Simulation summary

- Si(001)-(2×1):H, reaction H* + H* → H2(g) (recombinative desorption) at the two atoms of one dimer (Si-H and Si-H), 2.36 nm² surface cell: r²SCAN+rVV10 (remark: not checked against measurements) reaction energy to the separated products 2.23 eV, energy change of reaction up to the adsorbed products 2.18 eV, energy of desorption of the gaseous product 0.04 eV
- step from cyclo[CCHCHCHCHCH]* and O* (initial state) to cyclo[CCCHCHCHCH]* and OH* (final state) on the Rh(211) facet: rev-vdW-DF2 (remark: not checked against measurements) energy change of the surface reaction, each species adsorbed on its own 0.02 eV
- non-crystalline HfO2 with 6.7 surface OH groups per square nanometer, reaction O-H* + HfCl4 → O-HfCl3* + HCl at a full inhibitor layer of butylphosphonic acid (bound by BuPO3H2 + OH* → PC4H10O3* + H2O; 3.3 per nm²), 1.19 nm² supercell: r²SCAN+rVV10 (remark: not checked against measurements; one patch of a glass that a learned potential made) ΔEr for forming the adsorbed products from the non-interacting reactants -0.48 eV, reaction energy from the separated reactants to the separated products -0.67 eV
- clean (110) facet of W, reaction MoO2Cl2 → MoO2Cl* + Cl* at a full inhibitor layer of aniline (bound by aniline → C6H6N* + ½ H2; 2.0 per nm²), less one molecule per cell,, 1.48 nm² supercell: optB88-vdW//r²SCAN+rVV10 (remark: not checked against measurements) ΔEr for forming the adsorbed products from the non-interacting reactants -4.91 eV
- the reaction SiH4* + Br* → SiH3* + HBr* on Mo(111): rev-vdW-DF2 (remark: not checked against measurements) energy change of the surface reaction, each species adsorbed on its own 0.68 eV
- TaF2* + H* → TaF* + HF* on Al-terminated Al3Ta(110): optB88-vdW//rev-vdW-DF2 (remark: this method puts whole depositions too far uphill) energy change of the surface reaction, each species adsorbed on its own 1.62 eV
- surface reaction AlH(CH3)Br* → AlH(CH3)* + Br* on the Al-terminated γ-TiAl(110) surface: RPBE//rev-vdW-DF2 (remark: this method puts whole depositions too far uphill) energy change of the surface reaction, each species adsorbed on its own 0.09 eV
- non-crystalline Al2O3 with 7.2 surface OH groups per square nanometer, reaction Mo(C6H6)2 → Mo(C6H6)* + C6H6 at a full inhibitor layer of bis(dimethylamino)dimethylsilane (bound by SiMe2(NMe2)2 + H* → SiC4H12N* + C2H7N; 1.8 per nm²), 1.11 nm² supercell: rev-vdW-DF2//r²SCAN+rVV10 (remark: not checked against measurements; a structure isn't fully relaxed; one patch of a glass that a learned potential made; the slab has a lower form) reaction energy from the separated reactants to the separated products 2.19 eV